* BaCaGa4O8 (Imm2), (001) plane strained biaxially by +2%: HSE06@PBE calculated band-gap energy 4.8 eV
* SnGeSi2O8 (Cmmm), +1.6% biaxial strain in the (001) plane: PBE hole effective mass (harmonic mean over directions) 1.442 m_0, energy difference ΔE with respect to the unstrained lattice 5.174 meV per atom, average in-plane normal stress (+ tensile, − compressive) 5.466 GPa
* ZnCd3O4 (Pm-3m): PBE volume 13 Å^3/atom
* ZrSnS4 (P3m1): PBE calculated lowest direct bandgap 1.596 eV
* Y3ScO6 (R3): PBEsol formation energy from the elements -3.6 eV atom⁻¹
* BiSbI6, two-dimensional structure, in-plane εxx = εyy = -0.8%: PBEsol wavenumber of the lowest-lying optical phonon at the Brillouin zone centre (negative if imaginary) 27.78 cm-1
* CdZnCl4, two-dimensional structure: PBEsol VBM depth below vacuum 7.8 eV
* Al4PSbAs2 (I-4), (110) plane strained biaxially by +2.4%, remaining dimensions unchanged: r2SCAN (remark: doubtful) electron band mass 0.22 m_0